DFT results

When W6PtAg [Pm-3] is calculated with mBEEF, the computed band gap is 0.00 eV. We ran HSE03 on SnCu₂S₃ [Imm2] (remark: doubtful) and found that its computed band gap is 0.41 eV. When Zn2TiO4 [Imma] is calculated with HISS, the computed band gap is 4.03 eV. Measurements on Zn2TiO4 (cubic inverse spinel, Fd-3m) find an optical gap of 3.56 eV (direct Tauc plot, phase assigned within multiphase powder, diffuse reflectance Tauc plot). We ran HSE06+D3(BJ) on BiScO₂I₂ [P4mm] (using the YBiO₂I₂ cell parameters) and found that its computed band gap is 2.68 eV.